First-principles data

Q: What does PBE give for Pb2SbNbO6 in Amm2 (+2% biaxial strain in the (010) plane)?
A: The unit-cell parameter a is 8.159 Å, the lattice parameter b is 6.172 Å, the lattice constant c is 7.906 Å, the mass density is 6.048 g cm⁻³, the average distance from each atom to its closest neighbor is 2.001 Å and the min. O–1NN distance is 1.826 Å.